With DD-PBE0 on HSE06 geometries, we obtain for the W_Hf–V_O pair in ordered Hf0.5Zr0.5O2 in Pc (polar orthorhombic phase, Hf and Zr in alternate (001) planes, charge +1, spin 1/2, on the O site with 2 Hf and 2 Zr at a mean 2.19 Å, about C1 symmetry, nucleus: Zr with 7 O at 2.02 to 2.27 Å, 3.44 Å from the atom with the most spin) (remark: hardly checked against measurements for such a metal; the isotropic part lacks core polarization) a b(⁹¹Zr) (axial hf coupling, A∥ = a + 2b) of -0.48 MHz.

With r2SCAN+rVV10, we obtain for a Mn_Ge center in cristobalite-like germanium diselenide in I-42d a number of unpaired spins in charge state +1 of 2, a number of unpaired spins in charge state 0 of 3, a number of unpaired spins in charge state -1 of 4, a number of unpaired spins in charge state -2 of 5, a local magnetic moment on the Mn atom in charge state +1, within its PAW sphere of 2.95 μ_B and a local magnetic moment on the Mn atom in charge state 0, within its PAW sphere of 3.42 μ_B.

With DD-PBE0 on HSE06 geometries, we obtain for a Pt_Ge center in argutite (germania) (charge +1, spin 1/2, about D2h symmetry, nucleus: Pt with 6 O at 1.91 to 1.95 Å, part of the defect and with the most spin) (remark: transition-metal guests' couplings missed their lab check; much of the isotropic part may be the PAW potential's error; the orbital term is left out, and may be large) an isotropic ¹⁹⁵Pt hyperfine coupling constant A_iso of -576 MHz.

With harmonic transition-state theory on optB88-vdW//rev-vdW-DF2, we obtain for the step TiI4* + SiCl3* → TiI3* + SiCl3I* on the Si-terminated (021) facet of C49-TiSi2 (axes a < c < b) (remark: the same calculation in rev-vdW-DF2 missed its lab check on barriers; the surface itself rearranges; the barrier may be too low, as DFT didn't follow the whole path) a log₁₀(k_1/s⁻¹), forward step, per site with θ = 1 for each adsorbed reactant, T = 200 °C of -3.0, a log₁₀(k_1/s⁻¹), forward step, per site with θ = 1 for each adsorbed reactant, T = 300 °C of -0.2, a log₁₀(k_1/s⁻¹), forward step, per site with θ = 1 for each adsorbed reactant, T = 400 °C of 1.8 and a common logarithm of the rate constant of the back reaction in s⁻¹ per site, at 300 °C and unit coverages of 7.1.